DFT results

| formula | symmetry | system | theory | remark | result | observed |
|---|---|---|---|---|---|---|
| graphite (C) | P6₃/mmc | ε_biax = +3% in the (0001) plane | rVV10 | - | unit cell dimension a 2.544 Å; density ρ 2.100 g/cm³; mean nearest-neighbour (NN) spacing 1.469 Å; minimum first-shell distance around C 1.469 Å; longest center-to-vertex distance in the C coordination polyhedron 1.469 Å | unstrained C (graphite 2H, P63/mmc): density = 2.255 g/cm³; unstrained C (graphite, P63/mmc): a = 2.456, c = 6.706 Å |
| CuCl₂ | P4/mmm | - | DFT-r2SCAN | doubtful: it includes the strain energy of another functional's geometry | total-energy difference E − E_P21/c 194.7 meV per atom | - |
| AlGa₂SbAs₂ | Cm | - | GW (G0W0@PBE) | - | calculated electronic band gap 1.33 eV | - |
| cubic ZrBaO₃ | - | - | DFT (LDA) | doubtful | directionally averaged hole effective mass (harmonic mean) 1.182 m₀ | - |